Task: estimate the PBEsol on HSE06 geometries result for a native Si interstitial in low quartz (silica) (charge state +3, total spin 1/2, approximate point group C1) (remark: this charge is never the stable one).
Answer: net spin on all the O atoms 0.37 electrons and net spin on all the Si atoms 0.62 electrons